Computed values

crystal; system; method; remark; log10(A / s⁻¹) for the reaction from the adsorbed state at 250 °C; log10 of the rate constant from the adsorbed state in s⁻¹ at 250 °C
clean (100) surface of TiN; "reaction Mo(NMe2)4 → C8H23MoN4* + H* (by C-H scission, on the surface's metal atoms; Mo(NMe2)4 = tetrakis(dimethylamido)molybdenum) at a full inhibitor layer of butanethiol (bound by BuSH → C4H9S* + ½ H2; 5.6 per nm²), less one molecule per cell,, surface cell area 1.78 nm², p = 10 Pa"; transition-state theory on r2SCAN+rVV10; "not checked against measurements; from a constrained structure, not a true saddle; its electronic state is in doubt; the inhibitors move aside, over an unknown barrier; the reference layer relaxed to a lower form; with estimated vibrations"; 8.0; -27.9
Ru(0001) (clean surface); "reaction HfCp(NMe2)3 → Hf(C5H5)(NMe2)2* + NMe2* (HfCp(NMe2)3 = (cyclopentadienyl)tris(dimethylamido)hafnium) at a full inhibitor layer of hexanethiol (bound by HexSH → C6H13S* + ½ H2; 5.7 per nm²), surface cell area 1.57 nm², p = 10 Pa"; transition-state theory on r2SCAN+rVV10; "not checked against measurements; a structure isn't fully relaxed; a surface atom is drawn up, over an unknown barrier; from a constrained structure, not a true saddle; the inhibitors move aside, over an unknown barrier; with estimated vibrations"; 8.4; -60.4